First-principles data

According to r2SCAN, VN (Fm-3m) (in shear on (111) along [11-2], other stresses relaxed) (remark: in r2SCAN the structure is unstable, or nearly so, even before it's strained) has a length of the most stretched V–N bond at 38.5% shear strain of 2.312 angstrom, a length of the most stretched V–N bond at 42% shear strain of 2.349 angstrom, a length of the most stretched V–N bond at 45.5% shear strain of 2.389 angstrom, a length of the most stretched V–N bond at 49% shear strain of 2.429 angstrom, a length of the most stretched V–N bond at 52.5% shear strain of 2.471 angstrom and a length of the most stretched V–N bond at 56% shear strain of 2.515 angstrom.